Relaxed structures from a DFT study of interstitial O near the interface of amorphous Al2O3 on amorphous InGaZn4O7

They can include metastable forms and reference structures, such as a clean host or a free molecule. Learned potentials proposed many of the starting structures, and made any amorphous part.

A periodic cell (Al104Ga22In22O311Zn88, charge -2), relaxed in HSE06:
547
Lattice="11 11 0 -11 11 0 0 0 25.5228" pbc="T T T"
Zn 3.571 4.392 0.036
Al 3.64 12.34 0
Al -7.374 12.353 0.006
O -2.444 7.743 0.149
Zn 3.571 15.391 0.055
Zn 0.562 1.343 0.179
Zn 0.582 12.348 0.214
O -5.477 14.887 0.161
O 5.534 14.911 0.166
O -2.432 18.752 0.165
Al -0.315 4.59 0.331
Al -0.309 15.581 0.338
Zn 2.226 6.99 0.386
Zn -0.491 7.904 0.44
Zn -5.918 8.62 0.371
Zn 5.098 8.626 0.363
Zn 2.211 17.99 0.397
Zn -0.483 18.901 0.43
Ga -4.351 11.49 0.491
Ga 6.655 11.487 0.482
O -3.997 9.721 0.558
O 7.008 9.716 0.564
In -3.442 5.799 0.666
In -3.419 16.809 0.679
O 3.213 8.842 0.754
O -7.804 8.852 0.776
O 3.013 5.614 1.418
O -4.998 7.186 1.409
O 6.02 7.198 1.411
Zn -2.363 13.286 1.419
Zn 8.623 13.281 1.406
O 2.978 16.61 1.424
O 4.017 12.834 1.649
O -7.03 12.877 1.659
O -0.555 1.548 1.813
O -0.555 12.552 1.827
O -3.206 3.969 2.053
O -0.116 4.477 2.113
O 0.903 7.59 2.088
In -3.241 8.432 2.089
In 7.759 8.441 2.11
O 6.904 12.34 2.076
O -4.129 12.364 2.091
O -3.218 14.962 2.073
O -0.14 15.475 2.119
O 0.869 18.595 2.072
In -5.272 14.194 2.266
In 5.732 14.18 2.281
Zn 4.478 6.517 2.381
Zn 4.453 17.501 2.384
O -2.352 6.567 2.519
O -2.352 17.563 2.537
Zn 1.387 5.689 2.582
Zn -8.636 8.903 2.64
Zn 2.397 8.912 2.617
Zn 1.362 16.682 2.605
Zn -0.206 10.875 2.785
Zn 10.732 10.884 2.781
O -1.434 9.346 2.884
O 1.736 10.702 2.905
O -9.3 10.719 2.991
Ga -7.916 11.978 3.023
Ga 3.092 11.97 3.018
O -1.444 20.339 2.953
Zn 0.359 2.78 3.146
Zn 0.356 13.791 3.182
O 4.842 15.84 3.298
O -6.082 15.881 3.313
Zn -0.463 7.721 3.55
Zn -0.482 18.674 3.541
In -2.016 4.824 3.618
O -7.193 7.911 3.61
O 3.826 7.919 3.615
O -4.023 9.576 3.599
O 6.991 9.575 3.639
O 2.223 13.478 3.692
In -2.017 15.808 3.651
O 2.211 2.47 3.766
O -6.572 10.997 3.778
O 4.445 11.036 3.83
Zn -4.663 11.605 3.813
Zn 6.376 11.648 3.854
O 5.741 13.514 4.33
O 2.012 5.46 4.44
Zn -5.711 8.953 4.424
Zn 5.304 8.966 4.426
O -5.523 13.519 4.384
Ga -2.333 10.008 4.535
O 1.899 16.524 4.477
Ga 8.681 9.997 4.6
O -0.752 3.386 4.682
In 3.487 3.853 4.652
O -0.7 11.127 4.733
O -0.77 14.375 4.71
In 3.335 14.914 4.733
Zn -5.201 5.715 4.76
O 10.314 11.175 4.759
Zn -5.186 16.729 4.838
O 0.983 19.48 4.764
O 0.952 8.375 4.864
O -0.959 6.286 4.981
O -1.054 17.308 5.019
Zn 2.636 7.32 5.08
Zn 2.605 18.323 5.092
Zn -9.9 10.428 5.163
O -3.363 5.062 5.255
O -3.289 11.44 5.288
O -3.397 15.955 5.286
Zn 0.943 10.29 5.381
O 7.731 11.402 5.369
O -4.647 7.382 5.508
O 6.441 7.362 5.564
In 0.436 4.823 5.725
O -2.038 8.598 5.678
Zn 4.291 11.487 5.712
Zn -6.631 11.579 5.655
O -2.035 19.66 5.842
Zn -1.54 1.556 5.916
Ga -2.878 6.877 5.876
Zn -1.534 12.57 5.864
In 0.381 15.806 5.936
Ga -2.789 17.836 5.926
O 4.762 15.637 6.017
O -8.483 11.344 6.13
O -6.316 15.665 6.098
O 5.109 9.736 6.189
O -5.841 9.822 6.163
O 2.446 11.204 6.181
In -4.536 14.239 6.199
In 6.499 14.229 6.155
O 2.075 14.546 6.461
In -0.155 19.125 6.525
In -0.262 7.887 6.595
O 1.869 3.61 6.678
O 3.293 7.722 6.844
O -7.659 7.848 6.798
Zn 6.661 10.803 6.902
Zn -4.297 10.871 6.898
Zn 1.572 1.687 7.042
O -5.587 12.498 7.043
O 5.432 12.451 7.002
Zn 1.563 12.713 6.971
O -2.842 13.374 7.142
O 8.232 13.469 7.129
Zn 5.404 8.132 7.226
Zn -5.617 8.179 7.187
O 0.717 17.484 7.3
O 0.605 6.142 7.426
O 0.759 9.452 7.428
Zn 2.849 9.596 7.414
Zn -8.11 9.7 7.368
O 0.847 20.674 7.383
O -0.274 12.367 7.474
O -0.25 1.525 7.587
O -2.204 6.956 7.687
O -2.279 17.849 7.764
Zn 4.742 16.137 7.882
Zn 4.733 5.151 7.986
O 0.069 15.14 7.964
O -4.698 15.067 8.219
O 6.305 15.055 8.172
Zn 2.421 17.897 8.2
Zn 2.364 6.825 8.252
O 6.796 9.631 8.43
O -4.186 9.682 8.421
Zn -1.343 13.857 8.388
Zn -1.279 2.885 8.527
Ga 2.012 3.867 8.536
O -5.332 6.789 8.485
Zn 4.245 12.216 8.537
Ga 1.89 14.868 8.508
O 5.628 6.783 8.567
Zn 0.071 10.834 8.604
Zn -6.719 12.22 8.593
O 2.574 13.114 8.742
Zn 0.084 21.89 8.651
Zn -3.666 5.628 8.842
Zn -3.969 13.393 8.85
Zn 7.012 13.371 8.779
Zn -0.727 16.75 8.835
O -7.122 10.336 8.934
O 3.882 10.317 8.908
O -8.401 13.152 8.913
O 3.15 16.184 8.888
Zn -3.642 16.626 8.905
Zn -0.699 5.727 8.969
O 3.154 5.156 9.131
In -2.666 8.513 9.147
In 8.36 8.504 9.127
O -2.164 4.484 9.334
O 0.447 4.03 9.443
O -2.163 15.463 9.453
O -1.456 10.11 9.696
O 9.55 10.123 9.667
O 2.351 7.821 9.848
O 5.704 12.408 9.909
O 2.406 18.726 9.897
O -5.284 12.43 9.96
Zn -5.288 10.226 10.068
Zn 5.716 10.252 10.058
O -2.374 13.027 10.097
O 8.589 13.043 10.062
O 1.166 11.057 10.229
O -0.499 18.072 10.236
O -0.524 7.132 10.28
O -9.799 10.987 10.263
O 1.499 14.876 10.335
O -3.457 7.073 10.4
Zn -5.514 7.229 10.362
Zn 5.549 7.33 10.417
O -3.44 18.123 10.443
In -8.131 9.615 10.69
In 2.848 9.719 10.672
Ga -2.425 11.347 10.803
Ga 8.593 11.364 10.794
In 2.094 12.889 10.913
In -8.827 12.707 10.992
Ga -2.538 3.676 11.101
Ga 1.115 7.306 11.07
Ga -2.518 14.676 11.148
Zn 3.282 16.018 11.064
Ga 1.113 18.245 11.082
Zn 3.496 5.127 11.237
O -6.218 8.829 11.226
O 4.745 8.893 11.249
O -3.812 10.353 11.339
O 7.213 10.359 11.328
O 6.654 14.879 11.325
Zn 0.442 4.421 11.403
Zn -0.157 10.028 11.351
Ga 5.475 13.438 11.399
Ga -5.566 13.489 11.422
O -4.348 14.89 11.411
Zn -0.193 20.977 11.395
O -7.268 14.204 11.528
Zn -2.015 6.937 11.721
O 3.849 14.22 11.711
Zn -1.955 17.941 11.707
O -1.375 4.93 11.845
O -7.5 11.322 11.824
O 3.41 11.428 11.798
Zn 0.42 15.385 11.817
O 4.862 17.095 11.871
O 4.96 6.172 11.951
O -1.404 15.963 11.957
O 1.206 19.822 12.037
O 1.73 5.805 12.052
O 1.197 8.858 12.05
O 0.738 2.663 12.16
O -1.28 11.302 12.245
O 9.806 11.431 12.154
O 1.705 16.877 12.218
O 0.675 13.514 12.378
O -1.572 19.644 12.642
Zn -4.596 5.284 12.722
O -1.634 8.577 12.706
Zn -4.511 16.329 12.791
O -2.537 2.637 12.903
Zn -6.281 7.797 12.943
O -2.519 13.615 12.94
Zn 4.695 7.884 12.974
Zn -3.24 9.593 13.022
Zn 7.747 9.565 13.01
Ga -0.813 1.974 13.118
O 5.668 12.554 13.114
O -5.358 12.638 13.155
Ga -0.86 12.835 13.177
Al -6.875 11.558 13.426
Al 4.079 11.584 13.398
O -3.048 6.187 13.607
Zn 0.004 8.604 13.685
O -3.038 17.286 13.674
Zn 0.048 19.592 13.697
Zn -1.362 5.279 13.796
Zn 4.209 14.348 13.824
O 2.982 7.567 13.897
Zn -1.383 16.371 13.919
O 3.05 18.573 13.943
Al 1.996 6.096 14.046
Zn 1.554 2.714 14.148
O -4.678 8.309 14.108
O 6.292 8.357 14.096
Ga -3.886 13.439 14.142
Ga 7.082 13.409 14.106
Zn -6.699 14.283 14.078
Al 2.03 17.122 14.077
O 2.714 4.453 14.241
O 0.218 6.685 14.236
Zn 1.517 13.642 14.248
O 4.187 10.029 14.328
O -7.819 12.692 14.273
O 3.198 12.709 14.323
O 6.128 15.045 14.295
O 2.684 15.462 14.302
O 0.18 1.271 14.436
O -0.445 3.759 14.395
O -6.764 10.028 14.353
O -4.822 15.08 14.354
O 0.251 17.744 14.356
O -0.406 14.895 14.472
O -3.783 10.626 14.624
O 7.225 10.613 14.613
O 0.009 12.323 14.652
O 1.255 20.672 14.836
Al 2.824 8.965 14.947
O 1.201 9.677 14.85
Al -3.445 7.288 14.952
Al -8.128 8.974 14.968
Al -3.506 18.364 15.014
Al -5.209 9.744 15.242
Al 5.758 9.794 15.239
Al -10.626 11.022 15.568
Al 0.313 10.993 15.653
O -3.224 12.885 15.803
O 7.784 12.878 15.761
O -1.979 7.795 15.854
O -2.077 18.889 15.915
O 4.312 5.691 16.021
O 1.798 6.015 16.008
O -1.329 10.393 16.024
O 9.726 10.446 15.976
Al -2.906 11.174 16.017
Al 8.126 11.175 15.976
Al 5.872 15.738 16.026
O 4.363 16.696 16.027
Al -0.25 3.785 16.113
Al 0.158 6.713 16.054
Al -5.123 15.791 16.067
O 1.897 17.054 16.091
Al 2.941 4.444 16.154
O -4.16 6.345 16.244
O -6.415 14.252 16.171
O 4.592 14.257 16.174
Al -0.21 14.83 16.169
Al 3.018 15.394 16.162
O -4.267 17.399 16.243
Al 0.273 17.725 16.151
O 1.485 3.267 16.271
O 1.505 14.256 16.317
O 5.322 11.178 16.549
O -0.927 5.42 16.583
O 3.138 8.438 16.588
O -7.819 8.483 16.616
O -5.669 11.175 16.568
O -4.666 8.892 16.703
O 6.276 8.9 16.692
O -0.849 16.483 16.703
O -3.624 4.134 16.953
Al -1.315 8.926 16.996
O -3.59 15.192 16.975
Al -1.286 19.988 16.982
O 0.302 8.187 17.081
O -10.071 11.546 17.068
O 0.888 11.525 17.145
Al -6.158 12.792 17.121
Al 4.828 12.793 17.099
O 0.326 19.238 17.093
O -1.152 2.863 17.238
O -1.162 13.937 17.278
Al 3.48 6.493 17.41
Al 3.458 17.475 17.394
Al 1.616 2.013 17.54
Al -2.521 5.395 17.494
Al 7.954 13.532 17.512
Al -3.037 13.57 17.529
Al 1.611 12.995 17.575
Al -2.426 16.369 17.592
O 7.729 10.986 17.72
Al -4.619 7.451 17.79
Al 6.395 7.457 17.789
Al 1.895 8.655 17.837
O -3.291 10.986 17.758
Al 1.927 19.686 17.848
O 3.052 4.727 17.944
Al -4.947 10.24 17.98
Al 6.064 10.241 17.963
O -7.715 12.55 17.956
O 3.283 12.525 17.955
O 3.081 15.71 17.959
O 6.163 13.321 18.209
O -4.832 13.363 18.213
O -6.018 6.575 18.44
O 4.989 6.578 18.449
O -3.254 6.607 18.575
O 2.393 7.197 18.627
O -3.251 17.588 18.581
O 2.393 18.209 18.629
O -1.535 9.417 18.69
O -1.515 20.445 18.687
O 1.081 2.947 18.934
O 2.217 10.021 18.861
O -8.789 10.055 18.873
O 1.084 13.939 18.965
Al -0.824 3.086 19.088
O -1.867 4.579 19.061
O -5.041 8.824 19.081
O 6.001 8.821 19.08
O -2.212 12.886 19.078
O 8.78 12.895 19.078
Al -0.816 14.075 19.127
Al -2.079 11.127 19.239
Al 8.93 11.138 19.234
O -1.859 15.57 19.15
O -5.921 11.144 19.334
O 5.082 11.116 19.326
Al 3.326 11.33 19.258
Al -7.679 11.363 19.271
Al 2.497 4.185 19.498
Al 2.509 15.187 19.511
Al -5.273 14.098 19.731
Al 5.73 14.092 19.712
O -4.567 4.689 20.045
O 1.125 5.298 20.076
Al -2.83 5.627 20.133
Al -5.827 5.93 20.067
Al 5.174 5.935 20.078
Al -0.995 8.503 20.076
O -7.067 14.1 20.117
O 3.94 14.097 20.118
O -4.572 15.692 20.07
O 1.124 16.298 20.079
Al -0.999 19.514 20.074
O 0.729 8.412 20.166
Al -2.851 16.64 20.173
O 0.725 19.42 20.172
Al 2.024 6.959 20.336
O -0.33 11.247 20.273
O 10.674 11.26 20.271
Al 2.016 17.963 20.338
Al 1.176 10.146 20.434
Al -9.824 10.155 20.443
O -1.67 6.993 20.459
O -1.687 18.011 20.467
O 3.56 5.57 20.638
Al -5.968 8.636 20.57
Al 5.052 8.636 20.56
O -3.247 10.806 20.569
O 7.76 10.807 20.557
O 3.559 16.571 20.639
O -8.558 11.436 20.811
O 2.447 11.413 20.8
O -0.491 3.041 20.933
Al -4.899 11.339 20.863
Al 6.108 11.336 20.852
O -7.691 8.328 20.983
O 3.326 8.317 20.972
O -0.489 14.025 20.962
O 5.908 13.059 21.139
O -5.155 7.149 21.183
O 5.861 7.149 21.187
O -5.102 13.062 21.153
Al 0.556 4.363 21.421
Al 0.557 15.359 21.427
Al -0.262 1.441 21.661
O -1.481 9.183 21.651
O -5.705 9.981 21.659
O 5.306 9.976 21.652
Al -0.256 12.421 21.675
O -1.476 20.193 21.654
Al 4.272 13.62 21.848
Al -6.746 13.624 21.856
O 2.176 3.765 22.036
O -2.63 5.545 22.01
O 2.175 14.767 22.038
O -2.634 16.556 22.033
O 1.837 6.639 22.137
O 1.834 17.64 22.142
Al -1.976 7.291 22.183
Al -2.593 10.48 22.232
Al 8.41 10.49 22.227
Al -1.967 18.299 22.194
O -10.054 10.083 22.376
O 0.942 10.079 22.373
Al 3.277 5.329 22.505
O -1.765 12.12 22.531
O 9.234 12.132 22.519
Al 3.277 16.328 22.506
Al -8.66 11.326 22.601
Al 2.347 11.32 22.594
Al 2.989 8.056 22.743
Al -8.021 8.057 22.752
O -7.045 12.147 22.786
O 3.962 12.142 22.773
O -6.289 15.075 22.82
O 4.713 15.073 22.814
O 1.055 1.631 22.928
O 1.07 12.625 22.925
O -0.22 4.813 22.961
O -3.373 7.939 22.989
O 7.636 7.933 23.005
O -4.162 11.316 22.995
O 6.842 11.319 22.98
O -0.225 15.821 22.961
Al -5.026 7.209 23.072
Al 5.982 7.208 23.08
O -6.787 6.814 23.157
O 4.22 6.811 23.154
Al -2.054 4.59 23.337
O -0.564 7.485 23.262
Al -2.049 15.588 23.346
O -0.558 18.495 23.27
Al -0.385 9.299 23.376
Al -5.932 10.55 23.384
Al 5.075 10.547 23.372
O -3.445 14.377 23.395
O 7.55 14.381 23.391
Al -0.384 20.309 23.376
O -7.739 9.835 23.478
O 3.267 9.828 23.463
Al -3.102 12.656 23.547
Al 7.894 12.662 23.533
Al 0.824 6.358 23.654
Al 0.824 17.352 23.657
Al 1.636 3.278 23.765
Al 1.653 14.269 23.769
O -2.036 9.937 23.895
O 8.964 9.946 23.894
Al -4.956 15.217 24.001
Al 6.039 15.221 23.997
O 2.272 5.09 24.079
O -5.25 8.854 24.084
O 5.758 8.855 24.078
O 2.275 16.086 24.081
O -4.45 5.877 24.192
O 1.947 7.858 24.212
O -4.453 16.874 24.21
O 1.943 18.861 24.224
Al -3.305 8.877 24.544
Al 7.705 8.88 24.55
O -7.988 13.746 24.746
O 3.031 13.745 24.753
Al -8.877 9.566 24.997
Al 2.125 9.563 24.986
O 0.393 3.171 25.095
O -1.925 4.741 25.115
O 0.304 9.517 25.081
O -5.948 11.404 25.071
O 5.064 11.394 25.053
O 0.405 14.167 25.095
O -1.925 15.729 25.126
O 0.301 20.533 25.083
O 8.024 12.466 25.249
O -2.983 12.472 25.267
O 0.342 6.156 25.417
O -8.822 11.329 25.445
O 2.185 11.327 25.415
O 0.336 17.147 25.413
